We ran PBE0@PBE on Cs2LiLaBr6 (Fm-3m) (on the lattice of Cs2LiLaCl6) and found that its computed electronic band gap is 6.2 eV.

We ran LDA (VWN) on cobalt(II) sulfide (P4/nmm, No. 129) (in the unit cell of FeS) and found that its computed electronic band gap is 0.0 eV.